DFT results

When KLiTa2O6 (Fm-3m) is calculated with hybrid DFT (HSE06) (remark: doubtful: it includes the strain energy of another functional's geometry), the mixing enthalpy with respect to Pm-3m KTaO$_{3}$ and Pm-3m LiTaO$_{3}$ is 4.154 meV atom⁻¹.